DFT results

According to DFT-r2SCAN, polar o-ZrO2 with 6.25% of the cations replaced by In and 1.56% of the O sites left vacant as compensation ((001) thin film, in-plane biaxial strain +2%, one Zr30In2O63 quasirandom supercell, homogeneous ferroelectric switching with the path passing through the tetragonal polymorph) (remark: not checked against measurements; the tetragonal structure is no minimum here, so the path may pass by others) has a ferroelectric switching barrier of 28.0 meV per formula unit, a reaction energy of polarization switching, E_final − E_initial, without dopant rearrangement of 2.2 meV per formula unit and a ½ΔP on switching, c-axis component of 39.4 μC cm⁻². According to HSE06 on r2SCAN+rVV10 geometries, polar orthorhombic (Pca21) Hf0.5Zr0.5O2 with Ga on 12.5% of the cation sites and compensating vacancies on 3.12% of the O sites ((001) film at -2% biaxial strain, one quasi-random Hf14Zr14Ga4O62 cell, uniform polarization reversal through the tetragonal structure) (remark: not checked against measurements; the tetragonal structure is distorted) has a ferroelectric switching barrier of 101.5 meV per formula unit. According to DFT (LDA), ZrO2 in the polar orthorhombic Pca2_1 structure with Sc replacing 6.25% of the cations and O vacancies on 1.56% (compensating) and 3.12% (uncompensated) of the O sites (zero stress, single Zr30Sc2O61 SQS, homogeneous polarization switching via the tetragonal phase) (remark: not checked against measurements; probably an upper bound) has a ferroelectric switching barrier of 28.2 meV per formula unit. At the HSE06 on r2SCAN+rVV10 geometries level, ZrO2 in the polar orthorhombic (Pca2₁) phase with anion-site N (3.12%) and compensating vacancies on 1.56% of the O sites ((001) film at 0% biaxial strain, Zr32O61N2 cell, lowest unconstrained path found for polarization reversal in 32 formula units) (remark: not checked against measurements; its saddle is one of uniform reversal) shows a ferroelectric switching barrier of 33.9 meV per formula unit.